{"compound": "Ca4Sb2S", "space_group": "No. 122", "system": "neutral interstitial Ca (Ca_{i}), 28-atom cell", "method": "MS1", "largest local spin magnetic moment μ_spin [μ_B]": 0.155}
{"compound": "V3Te2", "space_group": "No. 139", "system": "nanosheet, 2 layers", "method": "HISS+SOC", "WF [eV]": 4.05}
{"compound": "CuTi3 (110)", "space_group": "No. 123", "system": "8.1 Å film", "method": "DFT-r2SCAN", "mean NN distance [Å]": 2.616, "slab thickness d between the centres of the outermost atoms [Å]": 6.016, "shortest nearest-neighbor distance [Å]": 2.561}
{"compound": "Ni6Sc2Si", "system": "slab model of the (100) surface, about 8 Å thick (on the ordered crystal's own axes), with Co for the outermost Ni", "method": "DFT-HSE06", "net magnetic moment μ [μ_B/atom]": 0.54}
{"compound": "Ti4Ni2O", "space_group": "Fd-3m", "system": "Mn substituting for Ni, 1 in 8", "method": "r²SCAN+rVV10", "substitutional energy [eV]": 0.62}
{"compound": "CaCu8As4", "space_group": "I4/m", "system": "(101) surface, 7.1 Å film", "method": "DFT-r2SCAN", "mean NN distance [Å]": 2.390, "slab thickness d between the centres of the outermost atoms [Å]": 6.513, "shortest nearest-neighbor distance [Å]": 2.285}
{"compound": "cubic zirconium vanadate", "space_group": "No. 205", "system": "substitutional H on the O site (H_{O}) (next to 1 V), 1 in 28", "method": "DFT-PBEsol", "substitutional energy [eV]": 4.15}
{"compound": "FeV3", "space_group": "No. 223", "system": "substitutional Al on the Fe site (Al_{Fe}), 1 in 8", "method": "DFT-r2SCAN", "lattice parameter along the a axis [Å]": 4.636, "doped-site bond distance d_avg, averaged over the 12 nearest neighbours [Å]": 2.652, "change in average atomic volume [%]": 1.392}